Calculated properties

Crystal & Space group & Case & Functional & Remark & Threshold defect concentration (lowering the lattice thermal conductivity at 300 K by 10%) [cm⁻³] & Threshold defect concentration (lowering the lattice thermal conductivity at 300 K by 50%) [cm⁻³] \\
\hline
zinc-blende silicon carbide & - & W$_{C}$ center, charge state +4, W relaxed off-center, resembling an interstitial–vacancy pair, free-carrier scattering neglected & PBEsol (partly with r²SCAN force constants) + T-matrix and Boltzmann transport & the same calculation in r2SCAN missed its lab check on dopants that give free carriers; the defect's scattering is probably a little low; may not be converged in the phonon mesh & 8.3e+17 & 1.3e+19 \\
zinc-blende GaAs & F-43m & Mg on Ga's site, charge -1, no free-carrier scattering & r²SCAN + T-matrix and Boltzmann transport & this method missed its lab check on dopants that give free carriers; the defect's scattering is probably a little low & 2.7e+19 & 3.9e+20 \\
diamond (carbon) & - & Na$_{C}$ center, defect charge +1, spin moment 2 μ$_{B}$, phonon-electron scattering not included & r²SCAN + T-matrix and Boltzmann transport & this method missed its lab check on dopants that give free carriers; leaves out scattering by the defect's spin or reorientation; rough, as its spin state depends on the k-points & 1.5e+18 & 2.2e+19 \\